A neutral iron-site vacancy in orthorhombic FePtPd2Ni4 [Pmm2] (-0.5% biaxial strain in the (010) plane ({100} in the parent tetragonal cell), 32-atom supercell) was studied in DFT (PBEsol), where its density of states N(E) averaged over approximately E_F ± 0.4 eV equals 1.181 states/eV per atom, its spin polarization ratio near the Fermi energy equals -45.08 %, its total spin magnetic moment of the cell equals 22.27 Bohr magnetons and its maximum atom-resolved spin moment equals 2.877 Bohr magnetons. A neutral silicon-on-carbon antisite (site 3 of 3) in trigonal GeSi3C3Sn [P3m1] (32 atoms/cell) was studied in DFT (PBE), where its density of states N(E) averaged over approximately E_F ± 0.4 eV equals 0.138 states/eV per atom.